Calculated properties

Within AM05, scandium orthoaluminate in No. 11 (-3% isotropic strain within the (100) plane) is found to have a theoretical E_gap of 4.8 eV.
AgBr6Ca2Li in No. 146 was studied in sX-LDA, where its theoretical E_gap equals 4.4 eV.
CaCuTeF in P4/nmm (-0.75% biaxial strain in the (001) plane) was studied in GW (G0W0@HSE06), where its theoretical E_gap equals 2.9 eV.
Within BEEF-vdW, ScTiZr6Cu4 in I4mm is found to have a theoretical E_gap of 0.0 eV.